Calculated properties

## h-boron nitride in P63/mmc, No. 194, C-on-B substitution complexed with a C-on-N substitution, expt. lattice, defect charge -1, total spin 1/2, symmetry ≈ C2v
HSE06 results
net unpaired spin on all boron atoms combined: 0.49 electrons
net unpaired spin on all carbon atoms combined: 0.43 electrons
net unpaired spin on all nitrogen atoms combined: 0.07 electrons

## MgO (magnesium oxide) in Fm-3m, No. 225, B-on-Mg substitution complexed with a F-on-O substitution, Q = +1, S = 1/2, point group ~Cs
r2SCAN on HSE06 geometries results
net unpaired spin on all boron atoms combined: 0.64 electrons
net unpaired spin on all fluorine atoms combined: 0.04 electrons
net unpaired spin on all magnesium atoms combined: 0.06 electrons
net unpaired spin on all oxygen atoms combined: 0.26 electrons

## 4H-SiC in P63mc, B on C's site next to S on C's site, 4H polytype, charge 0, spin 1/2, on the hexagonal site of C and the quasi-cubic site of C, about C1 symmetry
PBEsol on HSE06 geometries results
remark: probably depends on the cell's size
net unpaired spin on all boron atoms combined: 0.00 electrons
net unpaired spin on all carbon atoms combined: 0.28 electrons
net unpaired spin on all sulfur atoms combined: 0.02 electrons
net unpaired spin on all silicon atoms combined: 0.69 electrons